ZrSiC$_{2}$ (Pmn2$_{1}$, no. 31) by DFT-PBEsol => Θ$_{D}$ (elastic) 750.7 K
ZrCuAl$_{2}$ (P4/mmm, no. 123) by DFT-PBEsol => Θ$_{D}$ (elastic) 494.2 K